According to r2SCAN+rVV10, Au4MoTe4 (space group P21/m) has a density of 10.60 g/cm³, an energy above competing phases of 98 meV/atom, a cohesive energy of 3.52 eV/atom and a states at Fermi level of 0.24 per eV per atom. At the r2SCAN+rVV10 level, Fe$_{2}$Mg$_{2}$Se$_{5}$ (space group C2) shows a calculated least direct gap of 0.67 eV. According to r2SCAN meta-GGA, Cr2Zn (space group P-3m1) has a calculated band gap of 0.00 eV. According to r2SCAN+rVV10, Co$_{2}$MoNbS$_{6}$ (space group P$\bar{3}$m1) has a volume of 16.4 Å³/atom. At the r2SCAN+rVV10 level, O$_{7}$Ru$_{2}$W (space group P2$_{1}$/c) shows a volume of 10.8 Å³/atom. At the r2SCAN meta-GGA level, CrRu$_{3}$Si$_{4}$ (space group R3) shows a formation energy of -0.55 eV/atom. At the r2SCAN+rVV10 level, CuTaWO7 (space group P1) shows a formation energy of -2.02 eV/atom. At the r2SCAN meta-GGA level, CrNb$_{15}$O$_{13}$ (space group P4/mmm) (remark: the magnetic order is undecided) shows a net magnetic moment of 0.03 μB/atom. According to r2SCAN+U, Ge$_{2}$Li$_{36}$Ni$_{9}$O$_{31}$ (space group C2) has an energy above competing phases of 42 meV/atom. At the HSE06 hybrid DFT level, Ca$_{2}$O$_{4}$Zr (space group Pbam) shows a calculated band gap of 5.47 eV. According to HSE06 fit to orders, Monte Carlo, Sr2FeO3F (space group P4/nmm) (remark: classical, and 431 K with the quantum factor) has a Néel temperature by the fit to orders in HSE06 of 308 K. When Sr2FeO3F (K2NiF4 type) is measured, the Néel temperature is 358 K. At the r2SCAN meta-GGA level, MnNi$_{2}$ (space group I4$_{1}$/amd) shows a shear modulus of 85 GPa and a Young's modulus of 220 GPa. At the r2SCAN meta-GGA level, Ba$_{3}$BiO$_{4}$Sn (space group P4/nmm) shows a formation energy of -2.09 eV/atom. At the r2SCAN meta-GGA level, Ti2V5Ga (space group Fm-3m) shows a shear modulus of 56 GPa and a Young's modulus of 143 GPa. At the r2SCAN meta-GGA level, AgAl$_{15}$Cu$_{4}$La$_{5}$ (space group I4mm) (NSP calculation) shows a volume of 19.9 Å³/atom. At the r2SCAN meta-GGA level, Ca$_{3}$NaO$_{6}$Ru (space group R$\bar{3}$c) shows a largest atomic moment of 1.55 μB, a magnetisation of 0.00 T and a lead of parallel spins over the best other order of -29 meV per magnetic atom. At the r2SCAN+U level, DyNiO$_{4}$Pt (space group Pnma) (remark: 4f moments left out; the magnetic order is undecided) shows a net magnetic moment of 0.43 μB/atom. At the r2SCAN meta-GGA level, CaO$_{5}$Ru$_{2}$ (space group Cmcm) shows a largest atomic moment of 0.99 μB, a magnetisation of 0.00 T and a lead of parallel spins over the best other order of -91 meV per magnetic atom. At the r2SCAN+rVV10 level, Ba$_{3}$PbTe$_{4}$ (space group Pm$\bar{3}$m) shows a net magnetic moment of 0.00 μB/atom. At the HSE06 hybrid DFT level, Na2B6Se3 (space group R-3c) shows a calculated least direct gap of 2.59 eV. At the r2SCAN meta-GGA level, Mn4CoIr3 (space group P63/mmc) shows a density of 13.14 g/cm³, an energy above competing phases of 149 meV/atom, a cohesive energy of 5.13 eV/atom and a states at Fermi level of 0.67 per eV per atom. At the r2SCAN+rVV10 level, AgBiCu (space group P$\bar{1}$) shows a density of 9.87 g/cm³, an energy above competing phases of 49 meV/atom, a cohesive energy of 3.23 eV/atom and a states at Fermi level of 0.27 per eV per atom. At the r2SCAN meta-GGA level, Ca3TeSe2 (space group C2/m) shows a volume of 28.2 Å³/atom. According to r2SCAN meta-GGA, LiPSr (space group P6$_{3}$/mmc) has a volume of 22.2 Å³/atom.